Calculated properties

compound; space group; case; method; remark; result
fluorine substituting for oxygen in amorphous gallium zinc oxide with Ga:Zn = 1:5; -; O site, first-shell Zn at 1.82, 2.05, 2.12 and 2.18 Å in the undefected cell; HISS; "a learned potential made the glass; not checked against measurements; one site in one model; one of its charges may have a lower form"; E_CBM - E(-/+) -0.12 eV
GaAs; #216; Bi substituting for As at the As-core 60° perfect dislocation, Burgers vector 1/2⟨110⟩, line along ⟨110⟩, glide plane (111), core structure: glide set, with a 5/7 ring and a single period, one defect per 16.0 Å of line; r2SCAN; this method missed its lab check in Si; "defect–dislocation binding energy at EF = EV + 0.16 eV, positive for attraction 0.68 eV; defect–dislocation binding energy at EF = EV + 0.72 eV, positive for attraction 0.56 eV"
reaction Al(EtCp)(CH3)2* → Al(EtCp)(CH3)* + CH3* on Al/Ir-terminated IrAl(110); -; -; r²SCAN+rVV10//rev-vdW-DF2; "the same calculation in rev-vdW-DF2 missed its lab check; an adsorbate's ring lies on the surface, and has nearly left its metal"; barrier height from the adsorbed reactant to the transition state 0.25 eV
amorphous In-Ga-Zn oxide (In:Ga:Zn = 3:2:1); -; In atom (bonded to 5 O at 2.05 to 2.26 Å), defect-free, quenched sample 8; HSE06 on r²SCAN geometries; "such values missed their lab check, which had only other elements; a learned potential made the glass"; indium-115 quadrupolar coupling C_Q -146 MHz
silicon vacancy close to the Si(001)/HfSiO4 interface; -; HfSiO4/Si(001) interface 1 at the upper face of the Si, 1.8 Å deep in Si, site with Si coordination number 4; HISS; "one site in one model; a nearby site is lower; a lower state of another sort isn't counted; the defect moves or rebonds away from this site; the same calculation in HSE06 missed its lab check"; +2/+1 trap level above the silicon valence band edge 0.08 eV
ordered Mg0.25Zn0.75Se; #215; K_Mg defect, ordered alloy; r²SCAN with HSE06 band edges; this method missed its lab check; "highest stable defect charge state 1 e; lowest stable net charge -1 e"
amorphous In-Ga-Zn oxide (In:Ga:Zn = 2:1:3); -; "O atom (bonded to 1 In, 1 Ga and 2 Zn; 3.34 Å from the defect) at an O vacancy (charge +2; the missing O was bonded to 1 Ga and 3 Zn; nearest metals Zn at 2.2 Å, Ga at 2.2 Å, Zn at 2.2 Å, Zn at 2.6 Å and Ga at 3.2 Å)"; LAK on r²SCAN geometries; "such values missed their lab check; a learned potential made the glass; includes a lasting rearrangement of the glass"; NQCC C_Q for ¹⁷O -1.54 MHz
4-atom zinc nucleus on the clean TiC(100) surface; -; putative global minimum, unreacted with the surface; r²SCAN+rVV10; this method missed its lab check; "energy gain per atom on clustering of isolated adatoms (positive if clustering is favourable) 0.84 eV; reaction energy for cluster(N) → cluster(N−1) + isolated adatom, all adsorbed 1.12 eV; formation energy per atom with respect to bulk metal 0.43 eV; per-atom atomization energy of the supported cluster, to free atoms and the bare surface 1.26 eV; splitting energy into 2-atom + 2-atom adsorbed clusters 1.21 eV"
hexagonal La2O3; #164; nearest-neighbor Y_La–v_O pair, charge -1, spin 1/2, on the O site with 6 La at a mean 2.73 Å, about C1 symmetry, nucleus: La with 7 O at 2.31 to 2.77 Å, 3.96 Å from the atom with the most spin; DD-PBE0 on HSE06 geometries; "this charge is never the stable one; the defect's images may have set the spin's place"; spin density integrated over the atom's Voronoi cell 0.006 electrons
GaN; -; nearest-neighbor P_N–P_N pair, charge +1, spin 1/2, about Cs symmetry, nucleus: N with 4 Ga at 1.92 to 1.96 Å, 3.3 Å from the atom with the most spin, mean of 2 alike; HSE06; this charge is never the stable one; "¹⁴N A-tensor eigenvalue of smallest magnitude 5.04 MHz; ¹⁴N A-tensor eigenvalue of intermediate magnitude 5.07 MHz; largest-magnitude principal component of the nitrogen-14 hyperfine interaction 14.3 MHz; core-polarization correction to the ¹⁴N Fermi-contact hyperfine coupling -3.06 MHz"
BH2OC(CH3)(CHC(CH3)(O))* → BH2* + acac* on Rh(111); -; acac: acetylacetonate; harmonic transition-state theory on rev-vdW-DF2; "this method missed its lab check on barriers; a lower, chelated state may have been missed"; "log10 of the rate constant of the forward reaction in s⁻¹ at 200 °C 6.8; log10 of the rate constant of the forward reaction in s⁻¹ at 300 °C 7.9; log10 of the rate constant of the forward reaction in s⁻¹ at 400 °C 8.6"
wurtzite ZnO; P63mc; Li on Zn's site next to S on O's site, charge 0, spin 1/2, about Cs symmetry, nucleus: S with 3 Zn at 2.28 to 2.30 Å and 1 Li at 2.43 Å, part of the defect and with the most spin; r²SCAN on HSE06 geometries; "this charge is never the stable one; the isotropic part lacks core polarization"; "isotropic component of the sulfur-33 hyperfine interaction 30.9 MHz; dipolar part T of the ³³S hyperfine tensor (A∥ = A_iso + 2T) 37.7 MHz"
ζ-Nb2O5; -; Rh_Nb defect; r2SCAN; the spin is unsure; "unpaired-electron count n_unp at a net charge of +2 2; unpaired-electron count n_unp at a net charge of +1 3; unpaired-electron count n_unp at a net charge of 0 2; unpaired-electron count n_unp at a net charge of -1 1; unpaired-electron count n_unp at a net charge of -2 0.0; Rh site-projected magnetic moment inside the PAW augmentation sphere, defect charge +2 0.91 Bohr magnetons"
TaN; Fm-3m; free-standing 0.38 nm thick (111) film, 3 atomic layers, both faces Ta-terminated; PBEsol on rescaled r²SCAN geometries; not checked against measurements; "per-atom excess energy E_exc vs. bulk (0 K, extra atoms vs. Ta metal) 0.846 eV/atom; nominal-area surface energy γ (0 K, excess atoms at the chemical potential of bulk Ta metal) 2.45 J/m^2"
amorphous In-Zn oxide (In:Zn = 2:1); -; "O atom (bonded to 1 In and 3 Zn; 3.43 Å from the defect) at an O vacancy (charge +2; the missing O was bonded to 4 In; nearest metals In at 2.4 Å, In at 2.5 Å, In at 2.5 Å, In at 2.7 Å and Zn at 3.5 Å)"; r2SCAN; "not checked against measurements; a learned potential made the glass; without the cell's charged background, about 0.2 eV higher per unit of positive charge; with the core hole its sign may differ"; "initial-state contribution to the O 1s binding energy shift from the average over O atoms in the defect-free film 0.27 eV; O 1s BE shift (initial state only, same atom, defective minus pristine) 0.04 eV"
AlSb; -; O_Sb defect, off-centre O configuration, q = +1, n_def = 1 × 10^20 cm^-3, phonon–electron scattering omitted; r²SCAN + T-matrix and Boltzmann transport; "this method missed its lab check on dopants that give free carriers; the defect's scattering is probably a little low"; "⟨τph-def⁻¹⟩ at 0.5 THz 0.41 ns⁻¹; ⟨τph-def⁻¹⟩ at 1 THz 8.9 ns⁻¹; ⟨τph-def⁻¹⟩ at 1.5 THz 82 ns⁻¹; ⟨τph-def⁻¹⟩ at 2 THz 98 ns⁻¹; ⟨τph-def⁻¹⟩ at 3 THz 120 ns⁻¹"